DFT results

At the PET-MAD-S 1.6 (machine-learned potential) level, Al4P2AsSb [R3m] shows a B$_0$ of 68 GPa.